4H-SiC, vacancy–fluorine defect pair (Va_{Si}–F_{C}), 4H polytype, charge -2, spin 1/2, on the hexagonal site of Si and the quasi-cubic site of C, about C1 symmetry, nucleus: C with 3 Si at 1.79 to 1.80 Å, 3.38 Å from the atom with the most spin; r2SCAN on HSE06 geometries; Voronoi spin population of the atom: 0.057 electrons
diamond cubic Si (Fd-3m, cubic), hydrogen–silver defect pair (H_{i}–Ag_{Si}), charge -1, spin 1/2, about Cs symmetry, nucleus: Ag with 1 H at 1.76 Å and 4 Si at 2.36 to 2.79 Å, part of the defect, 2.45 Å from the atom with the most spin; PBEsol on HSE06 geometries (remark: not fully relaxed); Voronoi spin population of the atom: 0.134 electrons
beta-Si3N4, vacancy–silicon defect pair (Va_{N}–Si_{N}), charge -1, spin 1/2, on the N site with 3 Si at a mean 1.74 Å and the N site with 3 Si at a mean 1.74 Å, about C1 symmetry, nucleus: Si with 2 N at 1.77 Å and 2 Si at 2.17 to 2.48 Å, 3.1 Å from the atom with the most spin; r2SCAN on HSE06 geometries (remark: this charge is never the stable one); Voronoi spin population of the atom: 0.072 electrons
zinc-blende SiGe (F-43m), interstitial B, an ordered alloy, charge 0, spin 1/2, about Cs symmetry, nucleus: Si with 4 Ge at 2.32 to 2.41 Å, 2.32 Å from the atom with the most spin, mean of 2 alike; PBEsol on HSE06 geometries (remark: this charge is never the stable one); Voronoi spin population of the atom: 0.034 electrons
monoclinic HfO2 (P21/c), vacancy of Hf next to a vacancy of O, charge -3, spin 1/2, on the O site with 3 Hf at a mean 2.08 Å, about C1 symmetry, nucleus: Hf with 6 O at 2.04 to 2.24 Å, 3.38 Å from the atom with the most spin; DD-PBE0 on HSE06 geometries; Voronoi spin population of the atom: 0.279 electrons
sinoite (Si2N2O), aluminum substitutional on silicon (Al_{Si}), charge +1, spin 1, about C1 symmetry, nucleus: Al with 1 O at 1.67 Å and 3 N at 1.79 to 1.90 Å, part of the defect, 1.88 Å from the atom with the most spin; DD-PBE0 on HSE06 geometries; Voronoi spin population of the atom: -0.007 electrons
quartz (SiO2) (P3_221, trigonal), boron–aluminum defect pair (B_{Si}–Al_{Si}), charge -1, spin 1/2, about C1 symmetry, nucleus: Si with 4 O at 1.60 to 1.62 Å, 3.61 Å from the atom with the most spin; DFT-HSE06 (remark: HSE06, which gave the structure, may spread the hole too far); Voronoi spin population of the atom: 0.001 electrons; integrated d spin density inside the atomic PAW sphere: 0.001 electrons
beta-Ga2O3 (C2/m), interstitial N, charge +1, spin 1, about Cs symmetry, nucleus: Ga with 4 O at 1.83 to 1.86 Å, 3.08 Å from the atom with the most spin; DFT-HSE06; Voronoi spin population of the atom: 0.001 electrons; atomic s spin population ρ_s (PAW sphere): -0.001 electrons; local p-channel spin population (PAW-sphere projection): -0.001 electrons